DFT results

formula; space group; system; functional; remark; result
SiH3Cl adsorbed on Ti5Si3(0001) exposing both Si and Ti atoms; -; -; optB88-vdW//rev-vdW-DF2; "the same calculation in rev-vdW-DF2 missed its lab check; the program warned about an electronic state"; "chemisorption or physisorption energy (negative if bound) -2.54 eV; formation energy w.r.t. SiH4(g) + HCl(g) + H2(g) -3.33 eV"
Ti in place of one Ir atom 2.2 Å below the stepped Ir(211) surface; -; -; BEEF-vdW on rescaled rev-vdW-DF2 geometries; the same calculation in rev-vdW-DF2 missed its lab check on pure metals; "Ti_Ir defect formation energy with chemical potentials from solid Ti and solid Ir -2.93 eV; solute segregation energy (zero at the corresponding site 4.6 Å deep, negative where this site is more stable) -0.50 eV"
one Mg atom on a free-standing graphene membrane with an O-substituted one-ring nanopore (6 C atoms missing, 6 rim atoms replaced by O); -; at the saddle point for penetration through the sheet; r²SCAN+rVV10; the spin state depends on the k-mesh; "site-projected moment of Mg (Hirshfeld scheme) 0.39 Bohr magnetons; total magnetic moment 0.47 Bohr magnetons"
moly disilicide; #139; isolated [100] nanowire with a diameter of 0.46 nm, made, wire stoichiometry Mo2Si2, 4 atoms in the 1D unit cell; PBEsol on rescaled r²SCAN geometries; functionals differ widely on its moments; maximum atomic magnetic moment 0.00 Bohr magnetons
single Br-for-Si substitution 3.1 Å beneath the terminating Ni layer of δ-Ni2Si(100); -; indices refer to a cell with b < a < c; BEEF-vdW on rescaled rev-vdW-DF2 geometries; "the same calculation in rev-vdW-DF2 missed its lab check on pure metals; the clean slab may be magnetic"; incorporation energy of Br in place of Si (Br supplied by gaseous HBr minus ½ H2, displaced atom going to crystalline Si) 4.35 eV
the gas-phase dissociation Ta(OEt)3 → Ta(OEt)2 + OEt; -; -; r²SCAN-D4//ωB97X-D3(BJ); "not checked against measurements; a ground state's spin is unsure; a structure keeps a stray imaginary mode"; ΔE_diss(0 K) 4.62 eV
lithium- and gallium-codoped wurtzite ZnO, with 8.33% and 8.33% of cation sites occupied, respectively; -; unstressed single-domain crystal, disorder represented by a single Zn40Li4Ga4O48 quasirandom cell; hybrid DFT (HSE06); not checked against measurements; "elastic constant C11 199 GPa; elastic constant C12 108 GPa; elastic constant C13 90 GPa; elastic constant C33 189 GPa; elastic constant C44 42 GPa"
single Ru adatom on Cu(111) with 0.25 ML Pt substituted into the top layer; -; -; transition-state theory on r²SCAN+rVV10; "not checked against measurements; the added element's arrangement is assumed; only a scale, as the barrier is under 3 kT"; single-path hopping rate in the most favourable direction at 400 °C 2e+11 s⁻¹
SiMe3(NHSiMe3) adsorbed on amorphous HfO2 with 6.7 OH per nm²; -; coverage 0.84 per nm², intact; r²SCAN+rVV10; "not checked against measurements; one small patch, and a learned potential made the glass"; E_slab+ads − E_slab − E_ads,free -1.11 eV
gaseous SeO3⁺; -; doublet, cation of: selenium trioxide; ωB97X-D3(BJ); -; "stockholder (Hirshfeld) charge on Se 1.02 e; Hirshfeld q_min(O) -0.07 e; highest net charge on an individual oxygen atom from Hirshfeld population analysis 0.12 e; unpaired spin population on selenium from Hirshfeld analysis 0.03; minimum O atomic spin population (Hirshfeld) 0.03; maximum Hirshfeld spin population on a single O atom 0.92"
gas-phase dissociation Ir(Me-amd)(CO)⁺ → Ir(Me-amd)⁺ + CO; -; Me-amd: N,N'-dimethylacetamidinato; ωB97M-V//ωB97X-D3(BJ); "not checked against measurements; far from the other functionals"; dissociation energy at 0 K 2.30 eV
amorphous SiO2 surface with an OH density of 4.1 nm⁻²; -; "reaction O-H* + WF6 → O-WF5* + HF at a full inhibitor layer of (dimethylamino)trimethylsilane (bound by SiMe3(NMe2) + H* → SiC3H9* + C2H7N; 2.8 per nm²), less one molecule per cell,, A = 1.45 nm², P = 10 Pa"; transition-state theory on rev-vdW-DF2//r²SCAN+rVV10; "not checked against measurements; one patch of a glass that a learned potential made; the slab has a lower form; with estimated vibrations"; "Ea(from adsorbed state, 400 °C) in the Arrhenius rate law 1.01 eV; log k (base 10, k in s⁻¹) for the surface reaction from the adsorbed state at 400 °C 3.9; decadic logarithm of the reverse reaction rate constant, k in s⁻¹, at 400 °C 9.6; log10 of the reactive sticking coefficient at 400 °C -10.3"
aluminium nitride; -; Al-site C (C_Al), charge 0, spin 1/2, about Cs symmetry, nucleus: Al with 4 N at 1.87 to 2.00 Å, 3.08 Å from the atom with the most spin, mean of 2 alike; hybrid DFT (HSE06); the isotropic part lacks core polarization; "²⁷Al Fermi contact coupling A_iso 20.1 MHz; axial part b of the aluminum-27 hyperfine interaction (A∥ = A_iso + 2b) 1.67 MHz"
a-InGaZnO (In:Ga:Zn = 1:3:6); -; "O atom (neighbours Zn at 1.93 Å (which has 4 O), Zn at 2.03 Å (4 O), In at 2.17 Å (5 O), In at 2.29 Å (4 O); 2.9 Å from the defect) at an O vacancy (charge +1; the missing O was bonded to 1 In and 2 Zn; nearest metals In at 2.0 Å, Zn at 2.5 Å, Zn at 2.9 Å, Zn at 2.9 Å and Zn at 3.0 Å)"; DFT (r2SCAN); "not checked against measurements; a learned potential made the glass; it may ionize in a larger cell; this form is never the stable one in HSE06"; "one-third of the trace of the ¹⁷O hyperfine tensor -79.2 MHz; principal value of A(¹⁷O) with the smallest magnitude -72.7 MHz; ¹⁷O hyperfine principal value (intermediate in magnitude) -72.9 MHz; largest-magnitude principal value of the ¹⁷O hyperfine tensor -92.1 MHz"
amorphous Al2O3 surface with an OH density of 7.2 nm⁻²; -; "reaction O-H* + Ru(EtCp)2 → O-Ru(EtCp)* + EtCpH (Ru(EtCp)2 = bis(ethylcyclopentadienyl)ruthenium) at a full inhibitor layer of acetylacetone (enol) (bound by Hacac + OH* → C5H7O2* + H2O; 3.6 per nm²), lateral cell area: 1.11 nm²"; optB88-vdW//r²SCAN+rVV10; "not checked against measurements; crowded by its periodic images; from a constrained structure, not a true saddle; one patch of a glass that a learned potential made; the slab has a lower form"; energy barrier with respect to the adsorbed state 4.51 eV
the gas-phase ion-pair formation e⁻ + GaCl2(NHtBu) → GaCl2⁻ + NHtBu⁺ (rearranged) + e⁻; -; -; r²SCAN-D4//ωB97X-D3(BJ); not checked against measurements; thermochemical reaction threshold ΔE(0 K) 5.31 eV
InGaZnO4 in a low-density amorphous state at 4.75 g/cm³; -; "Ga atom (bonded to 4 O; 3.32 Å from the defect) at interstitial H (charge -1; as H on metal; nearest metals Ga at 1.6 Å, Ga at 3.3 Å, Zn at 3.5 Å, Zn at 3.5 Å and Ga at 3.6 Å)"; DFT (r2SCAN); "not checked against measurements; a learned potential made the glass; usually not the lowest form at this charge; includes a lasting rearrangement of the glass; without the cell's charged background, about 0.2 eV higher per unit of positive charge; with the core hole its sign may differ"; "initial-state contribution to the Ga 1s binding energy shift from the average over Ga atoms in the defect-free film 0.04 eV; initial-state Ga 1s core-level shift (CLS) from the same atom's binding energy in the pristine structure -0.03 eV"
cluster of 5 ruthenium atoms on the otherwise adsorbate-free (110) face of rutile TiO2; -; lowest-energy flat-lying configuration; r²SCAN+rVV10; depends on the slab's thickness; "minimum Ru–Ru distance within the cluster 2.38 Å; shortest distance to a surface O atom 2.07 Å; qB(cluster) 1.20 e; μ_spin(cluster), Hirshfeld 1.7 Bohr magnetons; adhesion energy relative to the free cluster frozen in its supported geometry (positive = bound) 7.69 eV"
Ta at the Ru(0001)/O-terminated α-quartz SiO2(0001) coincidence interface; -; areal solute density 1/0.82 nm⁻², commensurate 13:4 surface cells, θ = 13.9°, ε(SiO2) = -0.9%, -0.9%; RPBE; "the same calculation in r2SCAN missed its lab check; an idealized interface, with no sites tried inside the SiO2; a lower, rearranged form isn't counted; the fracture surfaces are metastable; the bare oxygen-rich face may have a lower form"; change in ideal work of separation per segregant atom, Rice-Wang thermodynamic model, segregant on the Ru fracture surface (negative if embrittling) 1.57 eV
the aqueous cleavage of the Ga-O bond of Ga(OH)2(H2O)-OSi(OH)3 (a cluster model of a silicate of Ga) by HF with H3O⁺; -; 3 further explicit waters, etchant at 1 mol/L, its parts already together, a path on which the metal first binds the new group; PBE0-D3(BJ)/SMD//B3LYP-D4; "this method missed its lab check; includes the metal's uptake of water; the metal may hold too few waters; forms with a further bridge, which can be much lower, were left out"; free energy of the product complex with respect to the isolated reactants at 25 °C -37.2 kJ/mol
second intermediate (IM2) in the aqueous-phase, H3PO4-promoted hydrolysis of the Si-N bond of silicon nitride modeled as the cluster Si(OH)3-NH2; -; "3 further explicit waters, etchant at 1 mol/L, associative path; at this point: adduct"; ωB97M-V/SMD//B3LYP-D4; -; "Wiberg bond order between the central Si and the leaving N 0.42; intrinsic atomic orbital partial charge on the central silicon atom 1.86 e; net atomic charge of the leaving N from IAO population analysis -0.76 e"
hydrogenated amorphous silicon-carbon alloy (a-SiC:H) with 42 at.% H (model composition Si40C44H60); -; reaction Si-C + H2 → Si-H + H-C of one molecule with one Si-C bond, at one 2.1 Å bond picked for a low product, with the attacked Si bonded to 4 C, and the leaving C to 4 Si at angles of 98°, 109° and 128° to the bond, with the molecule beside it, before it reacts; r²SCAN+rVV10; the glass is a bond-switching model; "d(Si–C) between the attacked and leaving atoms 2.09 Å; interatomic distance from the attacked Si center to the attacking H of the reacting molecule 3.06 Å; distance of the transferred hydrogen from the incoming molecule's attacking hydrogen 0.74 Å; r(leaving C···transferred H) 3.82 Å"
lone tungsten atom on a free-standing one-layer 1H-MoS2 membrane with one missing S atom in the top face; -; -; HSE06+rVV10 on r²SCAN+rVV10 geometries; "the same calculation in r2SCAN+rVV10 missed its lab check; a lower state that displaces an atom of the sheet isn't counted"; "E_ads at the most favorable site, referenced to the isolated atom, positive for binding 4.92 eV; relative energy of the deepest site (zero: adatom on pristine sheet) -3.09 eV"
one Al adatom on 6% biaxially tensile-strained free-standing monolayer 1H-MoS2 with two S vacancies, one on each face, as near as they can be; -; -; HSE06+rVV10 on r²SCAN+rVV10 geometries; "not checked against measurements; leaving the opening costs more"; "energy barrier for passing through the monolayer from the landing site 0.38 eV; through-sheet diffusion barrier from the deepest site 0.33 eV"
a-InGaZnO (In:Ga:Zn = 3:1:1); -; "O atom (bonded to 1 In and 3 Zn; 2.49 Å from the defect) at interstitial H (charge -1; as H on metal; nearest metals Zn at 1.7 Å, In at 1.9 Å, Zn at 2.3 Å, In at 2.7 Å and In at 3.3 Å)"; LAK on r²SCAN geometries; "such values missed their lab check; a learned potential made the glass; usually not the lowest form at this charge; includes a lasting rearrangement of the glass"; ¹⁷O quadrupolar coupling constant C_Q -1.60 MHz
the reaction Ti(C2H5)Br3* → TiBr3* + C2H5* on Al-terminated γ-TiAl(110); -; -; rev-vdW-DF2; -; "Ti-C bond length in the transition state (breaking bond) 3.95 Å; magnitude of the imaginary frequency at the transition state in the rigid-slab approximation 92 cm^-1; total net Bader charge of the adsorbed species in the TS geometry -1.69 e; zero-point vibrational energy correction to the forward reaction barrier -0.04 eV"
an adlayer of NH2 on Al-terminated Al3Ta(110); -; 1.4 nm² cell; rev-vdW-DF2; "not checked against measurements; the surface itself rearranges; at best metastable in rev-vdW-DF2; may be far too high, as forms that rebuild the surface were set aside"; mean energy of formation per adsorbate from NH3(g) and H2(g) at 15.8 per nm² -0.29 eV
thermal ALD of IrSi on Si-terminated IrSi(011) (axes b < a < c) from Ir(CH2CHCH2)(CO)3, then Si3H8; -; doses: 10 Pa for 2 s then 100 Pa for 10 s, with 5 s purges; a mean-field microkinetic model on r²SCAN+rVV10//rev-vdW-DF2 (worse than guessing on published processes); "this model missed its lab check; growth from the precursor alone may be false; the model has no sink for the precursor's carbon, so any that stays limits growth; no growth of IrSi, with solid SiC favoured; that may be false, as this functional puts deposition too far uphill; not yet steady"; "net GPC (Ir, 200 °C) 0.00 atoms/nm²; net GPC (Si, 200 °C) 0.00 atoms/nm²"
Ge(100)-p(2×2) + 3.1 O/nm², adsorbed on the bare buckled-dimer surface; -; reaction O(g) → O(surface), lateral cell area of 1.28 nm²; RPBE//r²SCAN+rVV10; "r2SCAN+rVV10 missed its lab check on metals; a rebuilt layer, which a real surface needn't reach"; mean energy change of the reaction on going from zero to this coverage -5.14 eV
fluorinated β-Ga2O3(010), θ(F) = 11.6 nm⁻²; -; ligand transfer F* + HI → I* + HF, which hands I to a top Ga atom (originally bonded to 3 F and 2 O), lateral cell area of 1.37 nm²; RPBE//r²SCAN+rVV10; "r2SCAN+rVV10 missed its lab check on barriers; a higher saddle may lie on the way; the ligand ends on another atom; the saddle covers only a later part of the step; the saddle may be that of another motion; the surface is metastable, as it has a lower form"; overall activation barrier including product desorption (maximum energy increase from any state to a subsequent one) 0.14 eV
gas-phase dissociative ionization e⁻ + TeHMe → TeMe + H⁺ + 2 e⁻; -; -; r²SCAN-D4//ωB97X-D3(BJ); not checked against measurements; thermochemical reaction threshold ΔE(0 K) 16.25 eV
loss of one H atom from adsorbed CH2C(CH)CH2 to the Ru(10-15) surface, leaving CH2C(C)CH2* and H*; -; -; rev-vdW-DF2; -; "C-H bond length in the transition state (breaking bond) 1.45 Å; magnitude of the imaginary frequency at the transition state in the rigid-slab approximation 595 cm^-1; total net Bader charge of the adsorbed species in the TS geometry -0.75 e"